Calculated properties

Crystal; Symmetry; Functional; net magnetization [μB per atom]; experimental value
Cd2Sc2O5 (cadmium scandium oxide); Pbam; r2SCAN; 0.0; -
nickel ferrite; Ima2; HSE06; 0.0; NiFe2O4 (spinel, Fd-3m): saturation moment per atom = 0.314 μB
spinel MgY2S4; -; r2SCAN; 0.0; -
Zr2PON; Pmmn; r2SCAN+rVV10; 0.0; -